With SCAN, we obtain for ZrSn3SSe7 in P3m1, No. 156 a calculated direct gap E_g,dir of 1.195 eV.
Calculations on Au2InGaTe4 in I-42m with HISS (remark: doubtful: the gap is so narrow that the bands may be inverted) yield a m_e* of 0.03 m_0.
With DFT (r2SCAN), we obtain for the scandium aluminum fluoride ScAlF6 in Fm-3m, No. 225 a calculated direct gap E_g,dir of 7.343 eV.
Calculations on the Al-Co compound Al3Co2 in P-3m1, No. 164 with DFT (r2SCAN) yield a formation energy per atom of -0.36 eV atom⁻¹.